Calculations on a surface Mo atom (bonded to H, O and 10 Mo; 1.1 Å below the adsorbate-free surface's top heavy atom) beside intact adsorbed SiH3(NMe2) on 0.5 ML O(3-fold hollow)/Mo(110)-(2×1) (surface concentration Γ = 0.89 nm⁻²) with r2SCAN ΔSCF on r2SCAN+rVV10 geometries (remark: its lab check passed, but had no case like this; at best metastable, as a reacted form is lower) yield a binding energy of the Mo 3d5/2 photoemission line (zero at the Fermi level, calibrated using one measured line) of 228.03 eV, a Mo 3d5/2 core-level shift with respect to the substrate line of 0.14 eV, an initial-state contribution to the Mo 3d5/2 core-level shift relative to the substrate peak of 0.26 eV and a final-state contribution to the Mo 3d5/2 core-level shift relative to the substrate peak of -0.12 eV.